Computed values

crystal; space group; case; theory; surface energy [J m⁻²]
(110)-oriented Fe4LaP2 surface; P4_2/mnm; -; r2SCAN; 1.4
(116)-oriented CoPd7 surface; I4/mmm; -; RPBE; 1.2
(10-14)-oriented Ag3S6Sb2Sc surface; R3; -; r2SCAN+rVV10; 0.5
K2Cr4O13 (potassium tetrachromate); P2_1/c; (20-1) surface plane, spin-unpolarized; r2SCAN; 0.2
(332)-oriented Ga2Ni surface; Im-3m; spin-unpolarized; r2SCAN; 1.2
(10-1)-oriented K2N2O5 surface; P2_1/m; -; r2SCAN; 0.2
(010)-oriented N3O5Ta3Zn2 surface; Cmc2_1; -; PBEsol; 0.7
(112)-oriented D023 titanium trialuminide surface; I4/mmm; -; r2SCAN; 1.7